Computed values

RbLuSe2 in R-3m, -3% uniaxial strain along [0001]; PBE; strain energy per atom 5.105 meV/atom; axial stress under uniaxial loading (tensile positive) -1.788 GPa
Al2GaP3 in Imm2, #44; GFN1-xTB (tight binding); cell volume per atom 21.7 Å³ per atom